When ordered PbZr0.5Ti0.5O3 (space group I4mm) ((001)-plane biaxial strain: -1.5%) is calculated with GGA-PBEsol (remark: without LO-TO splitting), the top optical phonon is 811 cm-1.